Calculated properties

GaTlAg<sub>2</sub>SSe<sub>3</sub> in P1 by DFT-LDA → energy of formation -0.31 eV per atom
GaIn<sub>3</sub>Y<sub>4</sub>Se<sub>2</sub> in Pm by DFT-LDA (remark: doubtful: it includes the strain energy of another functional's geometry) → energy of formation -1.05 eV per atom